Compound  Space group  System  Method  Remark  Top optical phonon [cm⁻¹]
rhombohedral Ba2 Br1 Cu1 O2  R-3m  -  PET-OMAD-S (machine-learned potential)  without LO-TO splitting  640
L12 TiPd3  -  -  DFT (LDA)  without LO-TO splitting  226
hcp Ti  -  at 10 GPa  MEAM (force field)  without LO-TO splitting  295
tetragonal AgTlSe2 (silver thallium selenide)  I-42d  -  PET-OMAD-S (machine-learned potential)  without LO-TO splitting  177